* HfNb2C2 (R-3m): Meep, on r²SCAN extinction ratio of the wire-grid polariser at a wavelength of 248 nm 34.9 dB, wire-grid transmission for the passed polarisation at 248 nm 45 %
* cubic SnAgCu4 (F-43m): Meep, on r²SCAN extinction ratio of the wire-grid polariser at a wavelength of 248 nm 19.3 dB, wire-grid transmission for the passed polarisation at 248 nm 43 %
* hexagonal Fe6Ge2B (P-62m), gap: HSE06, wavelength: 248, period: 100, width: 30, height: 150: an index that was given by hand (remark: with an index that was given by hand) extinction ratio of the wire-grid polariser at a wavelength of 248 nm 28.4 dB, wire-grid transmission for the passed polarisation at 248 nm 47 %, thin-film refractive index (n) at λ = 248 nm 1.94, imaginary part of the film's refractive index at 248 nm 2.40
* RuTaO4 (I41md): Meep, on r²SCAN extinction ratio of the wire-grid polariser at a wavelength of 248 nm 15.9 dB, wire-grid transmission for the passed polarisation at 248 nm 57 %
* cubic Gd4Si3 (I-43d): Meep, on r²SCAN extinction ratio of the wire-grid polariser at a wavelength of 248 nm 27.0 dB, wire-grid transmission for the passed polarisation at 248 nm 44 %
* cubic Mn (manganese) (Im-3m): Meep, on r²SCAN extinction ratio of the wire-grid polariser at a wavelength of 248 nm 29.7 dB, wire-grid transmission for the passed polarisation at 248 nm 51 %
* AlTi4Se8 (F-43m): Meep, on r²SCAN extinction ratio of the wire-grid polariser at a wavelength of 248 nm 30.0 dB, wire-grid transmission for the passed polarisation at 248 nm 45 %
* La3Re2O10 (C2/m): Meep, on r²SCAN with the gap of HSE06 extinction ratio of the wire-grid polariser at a wavelength of 248 nm 20.2 dB, wire-grid transmission for the passed polarisation at 248 nm 49 %
* rhombohedral Al3MnTa2 (R-3m): Meep, on r²SCAN extinction ratio of the wire-grid polariser at a wavelength of 248 nm 30.6 dB, wire-grid transmission for the passed polarisation at 248 nm 45 %
* PbNbO3 (Imma): Meep, on r²SCAN extinction ratio of the wire-grid polariser at a wavelength of 248 nm 37.6 dB, wire-grid transmission for the passed polarisation at 248 nm 35 %
* inverse spinel nickel ferrite (Imma), gap: HSE06, wavelength: 248, period: 100, width: 30, height: 150: an index that was given by hand (remark: with an index that was given by hand) extinction ratio of the wire-grid polariser at a wavelength of 248 nm 19.9 dB, wire-grid transmission for the passed polarisation at 248 nm 53 %, thin-film refractive index (n) at λ = 248 nm 2.77, imaginary part of the film's refractive index at 248 nm 0.77
* Sc7Cl12 (R3): Meep, on r²SCAN with the gap of HSE06 extinction ratio of the wire-grid polariser at a wavelength of 248 nm 3.7 dB, wire-grid transmission for the passed polarisation at 248 nm 76 %